Calculated properties

Li2HfO3(10-1) (C2/c, #15) by DFT (r2SCAN) => surface energy per unit area 1.1 J/m²